bare silicon (001) wafer surface, 2×1 reconstructed, neutral Te atom on Si's site, surface supercell of 2.36 nm² by r2SCAN+rVV10 (remark: this method missed its lab check; a structure isn't fully relaxed; includes a rearrangement of the surface; may include the trapping of the dopant's carrier) -> segregation energy from the ninth atomic layer to the top atomic layer (negative if favourable) -3.42 eV, segregation energy from the ninth atomic layer to the third atomic layer (under a dimer row) (negative if favourable) -0.91 eV, segregation energy from the ninth atomic layer to the fourth atomic layer (under a dimer row) (negative if favourable) -1.56 eV